Q: What does r2SCAN+rVV10 give for the (100) surface of Cu2AlBS4 [I-4] (10.1 Å film)?
A: The surface energy is 1.40 J/m2.

Task: estimate the HSEsol result for the (001) facet of Zr₈Au intermetallic [I4/mmm, tetragonal] (8.4 Å slab).
Answer: work function 3.60 eV

Task: estimate the r2SCAN result for the (100) surface of TiNb4 [C2/m] (20.2 Å film).
Answer: work function 3.62 eV

Task: estimate the BEEF-vdW result for Ni substituting for Cu in Hf3Cu [P4/mmm] (1 in 8) (remark: doubtful: it includes the strain energy of another functional's geometry).
Answer: substitution energy -0.60 eV